Compound, Symmetry, System, Theory, Remark, Result
NiSi2 (nickel disilicide), -, "open step along [11-2] on the (111) surface, CaF2 type, unreconstructed, intact Si-Ni-Si terrace layer, step height 1 layer, vicinal plane (597), terrace width 13.3 Å, 3rd lowest-energy edge (PBEsol, midpoint μ), min. CN = 4 at Ni, ΔN_Si = −1 per period vs. bulk + terraces, for Ni with CN = 6 (r_cut = 2.80 Å)", GGA-PBEsol, -, atomic shift from the bulk-truncated position perpendicular to the vicinal plane (positive toward the vacuum) -0.13 Å; average relative bond-length change Δd/d_bulk -1.9 %; mean energy of the filled d states (EF set to zero) -2.92 eV
C-type yttrium(III) oxide, -, "aluminum-hydrogen pair (Al_Y–H_i), charge +2, spin 1/2, on the Y site with 6 O at a mean 2.28 Å, about C1 symmetry, nucleus: Al with 4 O at 1.80 to 1.82 Å, part of the defect, 3.09 Å from the atom with the most spin", PBEsol on HSE06 geometries, -, local spin population from Voronoi analysis -0.003 electrons
a-In–Ga–Zn–O with cation ratio In:Ga:Zn = 2:3:1, -, O vacancy holding one H (charge 0; with one electron trapped on metals), HSE06 on r2SCAN geometries, not checked against measurements; a learned potential made the glass; such forms are almost never the stable ones; some sites may ionize in a larger cell; some sites aren't minima in HSE06; some sites have a separate and much higher structure than the next lower charge's, "rms width of the whole ESR spectrum from In, Ga and H hyperfine splittings (mean of 22 sites) 256.0 mT; SD of the complete ESR hyperfine pattern from In, Ga and H (minimum of 22 sites) 65.4 mT; largest overall EPR linewidth (standard deviation) from In, Ga and H hyperfine interactions across 22 sites 845.2 mT; 1σ scatter over 22 sites in the square root of the second central moment of the full ESR spectrum from In, Ga and H hyperfine splittings 208.6 mT"
clean AlN(10-10) surface, -, "O atom (bonded to C, and to Al of the surface; O-C 1.30 Å, O-surface Al 1.90 Å) of intact adsorbed CoCp(CO)2, surface coverage 1.08 nm⁻²", HSE06 ΔSCF on r2SCAN+rVV10 geometries, not checked against measurements, core-level O 1s binding-energy shift (relative to O bonded to C in gaseous CoCp(CO)2) -2.06 eV
a-In–Ga–Zn–O with cation ratio In:Ga:Zn = 2:1:3, -, "Ga atom (neighbours O at 1.90, 1.91, 1.92, 1.98 and 2.14 Å; nearest metal Zn at 2.78 Å), quenched structure 7, no defects", r²SCAN, not checked against measurements; a learned potential made the glass, initial-state Ga 1s core-level shift (CLS) from the mean Ga binding energy in the defect-free film 0.18 eV
cubic Pt (platinum), No. 225, "Zr on Pt's site at the 1/2⟨110⟩ 60° dislocation, dislocation with b = 1/2⟨110⟩ lying along ⟨110⟩ in the (111) slip plane, defect–image distance 8.3 Å along the line", RPBE on PBEsol geometries, the same calculation in r2SCAN missed its lab check in other metals, "segregation energy to the dislocation, sign chosen so that positive means attraction 0.23 eV"
quartz-type germanium oxide, -, "aluminum-silicon pair (Al_Ge–Si_Ge), charge 0, spin 1/2, about C1 symmetry, nucleus: Ge with 4 O at 1.72 to 1.75 Å, 3.96 Å from the atom with the most spin", HSE, "HSE06, which gave the structure, may spread the hole too far; the isotropic part lacks core polarization", isotropic ⁷³Ge hyperfine constant 3.67 MHz; ⁷³Ge axial hyperfine parameter b (defined by A∥ = a + 2b) -0.11 MHz
a-In–Ga–Zn–O with cation ratio In:Ga:Zn = 2:1:2, -, "Ga atom (bonded to 4 O; 3.54 Å from the defect) at interstitial H (charge -1; as H on metal; nearest metals In at 1.8 Å, In at 2.2 Å, Ga at 2.7 Å, Zn at 2.8 Å and Ga at 2.9 Å)", r²SCAN, "not checked against measurements; a learned potential made the glass; usually not the lowest form at this charge; without the cell's charged background, about 0.2 eV higher per unit of positive charge; with the core hole its sign may differ", initial-state Ga 1s core-level shift (CLS) from the mean Ga binding energy in the defect-free film -0.51 eV; change in the atom's initial-state Ga 1s binding energy on introducing the defect -0.31 eV
cubic PtAl2 (platinum dialuminide), No. 225, "fluorite structure, strained along the (110) plane normal with transverse dimensions clamped", r²SCAN, -, true stress σ at a tensile strain of 1.2% 2.45 GPa; true stress σ at a tensile strain of 3% 6.00 GPa; true stress σ at a tensile strain of 6% 11.5 GPa; true stress σ at a tensile strain of 9% 16.3 GPa; true stress σ at a tensile strain of 12% 20.2 GPa; true stress σ at a tensile strain of 15% 23.0 GPa
amorphous indium-gallium oxide (1:5 In:Ga), -, "Ga atom (bonded to 4 O at 1.83 to 1.89 Å), quenched structure 7, no defects", LAK on r2SCAN geometries, such values missed their lab check; a learned potential made the glass, ⁷¹Ga quadrupolar coupling constant C_Q -15.0 MHz
amorphous gallium-zinc oxide (1:1 Ga:Zn), -, "O atom (bonded to 1 Ga and 2 Zn; 1.68 Å from the defect) at an O vacancy (charge +2; the missing O was bonded to 2 Ga and 1 Zn; nearest metals Zn at 1.5 Å, Ga at 2.1 Å, Ga at 2.9 Å, Zn at 3.1 Å and Ga at 3.3 Å)", HSE06 on r2SCAN geometries, such values missed their lab check; a learned potential made the glass; includes a lasting rearrangement of the glass, ¹⁷O quadrupole coupling constant (C_Q) 4.72 MHz
SiI3OCH3* → CH3O* + SiI3* on the Si-terminated HfSi(210) surface (b < c < a), -, -, harmonic transition-state theory on r2SCAN+rVV10//rev-vdW-DF2, "the same calculation in rev-vdW-DF2 missed its lab check on barriers; an adsorbate has partly split; the path may rise further; it probably has a faster way to split; only an estimate, as no saddle converged", "log10 of the forward rate coefficient in s⁻¹ at 200 °C 9.9; log10 of the forward rate coefficient in s⁻¹ at 300 °C 10.2; log10 of the forward rate coefficient in s⁻¹ at 400 °C 10.5; 300 °C reverse rate constant per site at unit coverages, log10(k/s⁻¹) 5.0"
"Pca2₁ HfO2 with 12.5% La on cation sites, compensated by vacancies on 3.12% of O sites", -, "-2% biaxial strain relative to the polar phase's (001) plane, lowest-energy orientation for this phase, one Hf28La4O62 SQS cell", r2SCAN+rVV10, -, effective coordination of La atoms 7.0; mean La bond length 2.419 Å; effective coordination of Hf atoms 6.4; mean Hf bond length 2.118 Å; effective coordination of O atoms 3.2; mean O bond length 2.131 Å
hydroxylated monoclinic ZrO2 (-111) facet with 4.5 μ-OH groups per nm², -, "N atom (bonded to 2 C and Ti; one of 2 alike) of intact adsorbed Ti(NMe2)4, surface coverage 0.75 nm⁻²", r2SCAN+rVV10, a bond of the surface opens, internuclear distance of the nitrogen-carbon bond 1.45 Å; internuclear distance of the nitrogen-titanium bond 1.94 Å; height z (z = 0 at the top heavy atom of the adsorbate-free surface) 3.4 Å
Pd2Al3, P-3m1, "N at a vacancy of Pd near Pd on Al's site, replacing one 2d Al atom", r²SCAN, -, "ΔV_rel, 180-site supercell -5.2 Å3; shortest defect–Al distance 1.88 Å; net atomic charge of the N defect atom from Bader analysis -2.48 e"
cubic TiC (titanium monocarbide), No. 225, "helium interstitial (He_i), a further low-energy defect structure, host C dislodged to an off-lattice position by He taking its site, 6 Ti and 4 C around the He atom, which lies 0.43 Å from the closest ideal C site", r²SCAN, -, ħω_min of the three He normal modes (frozen host) 42 meV; second-lowest of the three local vibrational mode energies of He (host atoms fixed) 42 meV; energy of the highest of the three local vibrational modes of He in a frozen host lattice 60 meV
(2×1) reconstruction of clean Ge(001), -, "band of the Ge-H stretch of GeH bonded to three Ge (one mode per cell) at the reacting site after the step SiH2Cl2(g) → SiHCl2* + H* (at the two atoms of one dimer (bare Ge and bare Ge)), lateral cell size 2.6 nm²", GGA-PBEsol, "not checked against measurements; the product may have lower forms; rough, from few k-points", IR intensity per cell summed over both in-plane directions 7.5 km/mol
"P_In point defect close to the Al2O3/InP(001) interface, In-terminated on the InP side", -, "0.9 Å from interface 1 toward the InP bulk, top cation-terminated (001) InP/Al2O3 boundary, bonds to 2 O + 2 P", HSE, one site in one model; a charge may be bound only by the small cell; this method missed its lab check, "isotropic In-115 hyperfine coupling constant of the atom with the largest spin density, charge state +1 6008.6 MHz"
amorphous HfO2 with 6.7 OH per nm², -, "recoil ejection of Hf(OH) from the surface, 1.19 nm² cell, 0 K, one simulation of a 14.71 eV kick along the outward normal to the whole Hf(OH) unit, which is anchored by 6 Hf-O bonds and whose Hf sits 2.22 Å below the top atom", r2SCAN molecular dynamics, "may be off, as the trajectory didn't conserve energy well; a learned potential made the glass", PE gain (t = 146.52 fs) 8.74 eV; PE gain (t = 181.93 fs) 9.30 eV; PE gain (t = 214.24 fs) 9.74 eV; PE gain (t = 248.78 fs) 10.48 eV
aqueous cleavage of the Si-O bond of Si(OSi(OH)3)F2-OSi(OH)3 (a cluster model of SiO2) by acid hydrolysis with H3O⁺, -, "associative alternative to the lowest reaction path identified, at 1 M etchant with 3 more explicit waters", r2SCAN-D4/SMD//B3LYP-D4, "this method missed its lab check; probably too high, as the hydronium must stay beside the bond", "effective activation Gibbs energy at 25 °C (maximum rise above the lowest preceding minimum, reactants included) 70.4 kJ/mol"
anatase-structured TiO2–GeO2 ordered as a (100) superlattice, -, "alternating layers 2 and 1 cation planes thick, mechanically free", GGA-PBEsol, not checked against measurements, energy relative to 0.667 anatase TiO2 + 0.333 rutile GeO2 93.6 meV per formula unit
amorphous SiO2 with an areal fluorine density of 4.1 atoms/nm², -, "etch step (*O)SiF3 + H2O(g) → *OH + SiF3(OH)(g) (H2O breaking the last Si-O back bond; once the site has reacted with 2 HF), initial d(Si-F) = 1.56, 1.57, 1.57 Å and d(Si-O) = 1.60 Å at the reacting Si, 1.60 Å bond broken, cell area 1.45 nm²", r2SCAN+rVV10, "not checked against measurements; one patch of a glass that a learned potential made; one site of one small amorphous model; the surface is metastable, as it has a lower form", "energy change on adsorption of the intact reactant (negative if bound) -0.59 eV; relative energy of the separated products (separated reactants = 0) 0.31 eV; reaction energy ΔEr (free reactants to adsorbed products, desorption excluded) -0.29 eV; E_des of the gaseous product 0.60 eV"
As2Se3, C2/m, "interstitial Ta, with the pure elements as reservoirs", r2SCAN+rVV10 with HSE06 band edges, a lower state may be missing; the guest may have taken a host atom's site; not checked against measurements, energy of defect formation with the Fermi level at the gap centre -0.28 eV; favoured charge state with the Fermi energy at the middle of the band gap 3 e
reaction cyclo[CH2CHCHCHCHCH]* → C6H6* + H* on Si/Ti-terminated C54-TiSi2(131) (axes a < b < c), -, -, harmonic transition-state theory on rev-vdW-DF2, this method missed its lab check on barriers, "log10 of the forward rate coefficient in s⁻¹ at 200 °C 6.9; log10 of the forward rate coefficient in s⁻¹ at 300 °C 8.1; log10 of the forward rate coefficient in s⁻¹ at 400 °C 8.9; 300 °C reverse rate constant per site at unit coverages, log10(k/s⁻¹) 3.1"
clean α-Al2O3(1-102) surface, -, "ordered monolayer of the sulfonic acid C10H5F17O3S (R-SO3H → RSO3* + H*, R = 1H,1H,2H,2H-perfluorodecyl, H* on a surface anion), areal density 2.05 nm⁻², 1-molecule supercell", r2SCAN+rVV10 on rev-vdW-DF2 geometries, this kind of calculation missed its lab check; such changes were mostly too negative, "change in work function after coating, taken as the vacuum-level step with band bending neglected 0.12 eV"
amorphous gallium-zinc oxide (1:5 Ga:Zn), -, "O atom (bonded to 1 Ga and 2 Zn; 2.95 Å from the defect) at an O vacancy holding one H (charge +1; as H on metal; the missing O was bonded to 1 Ga and 2 Zn; nearest metals Zn at 1.7 Å, Zn at 1.8 Å, Ga at 2.9 Å, Zn at 3.0 Å and Zn at 3.5 Å)", r²SCAN, "not checked against measurements; a learned potential made the glass; without the cell's charged background, about 0.2 eV higher per unit of positive charge; with the core hole its sign may differ", initial-state O 1s core-level shift (CLS) from the mean O binding energy in the defect-free film -0.46 eV; change in the atom's initial-state O 1s binding energy on introducing the defect 0.01 eV
antiferrodistortive strontium titanium oxide, -, "osmium at the titanium position (Os_Ti), charge -1, spin 1/2, about C4h symmetry, nucleus: Os with 6 O at 1.99 to 2.02 Å, part of the defect and with the most spin", PBEsol on HSE06 geometries, some of the distortion may be the host's own, local spin population from Voronoi analysis 0.626 electrons
cassiterite (stannic oxide), -, "zinc-hydrogen pair (Zn_Sn–H_i), most stable configuration of each charge state", HSE, not checked against measurements, "lowest eigenvalue of the elastic dipole tensor in charge state -1, with the Fermi level at the VBM (positive for lattice expansion) 1.1 eV; P2 (principal elastic dipole components ordered P1 ≤ P2 ≤ P3, positive = expansive), q = -1, EF = E_VBM 4.3 eV; largest principal value of the elastic dipole tensor in charge state -1 with the Fermi level at the VBM (positive for lattice expansion) 6.5 eV"
"silicon (amorphous, hydrogenated, 10 at.% H, cell formula H12Si108)", -, "reaction Si-Si + CH3OH → Si-OCH3 + H-Si of one molecule with one Si-Si bond, one scissile bond of 2.47 Å, chosen for a low-energy TS, Si under attack linked to 4 Si, leaving-group Si linked to 4 Si at 102°, 104° and 135° to the scissile bond", r2SCAN+rVV10, this method missed its lab check on reaction energies; a learned potential made the glass; some cells of the glass have a lower form, "ΔGr (T = 25 °C, pi = 1 bar for every gas) 0.28 eV; ΔGr (T = 400 °C, pi = 1 bar for every gas) 1.01 eV; ΔGr (T = 900 °C, pi = 1 bar for every gas) 1.91 eV"
antipolar orthorhombic Pbca ZrO2 with cation fractions of 6.25% calcium and 12.5% niobium, -, "fully relaxed, single Zr26Nb4Ca2O64 SQS", r2SCAN+rVV10, not checked against measurements, energy above the polar orthorhombic phase (Pca2_1) -10.6 meV per formula unit
elementary step SiHCl3* → SiCl3* + H* on tetragonal WSi2(112) (Si termination) with CH3 pre-adsorbed at 4.8 per nm², -, simulation cell of 1.24 nm² in the surface plane, harmonic transition-state theory on rev-vdW-DF2, "this method missed its lab check on clean surfaces' barriers; the layer rearranges into a higher form than its reference, and a lower one may exist; may be too fast, as any rise to the separated fragments isn't counted", "log10 of the forward rate coefficient in s⁻¹ at 200 °C -3.4; log10 of the forward rate coefficient in s⁻¹ at 300 °C -0.7; log10 of the forward rate coefficient in s⁻¹ at 400 °C 1.2; log₁₀ of the reaction probability per gas-surface collision at 300 °C, without blocking by the layer -14.7"
amorphous indium-gallium oxide (1:2 In:Ga), -, "O atom (neighbours Ga at 1.86 Å (which has 4 O), Ga at 1.89 Å (4 O), In at 2.17 Å (6 O)), quenched structure 7, no defects", r²SCAN, not checked against measurements; a learned potential made the glass, initial-state O 1s core-level shift (CLS) from the mean O binding energy in the defect-free film 0.17 eV